crystal & symmetry & functional & remark & energy relative to the Imm2 ordering with 62% unlike pairs [meV per atom] \\
\hline
Ta$_2$CN & Cm & DFT (PBE) & doubtful: it includes the strain energy of another functional's geometry & -1.431 \\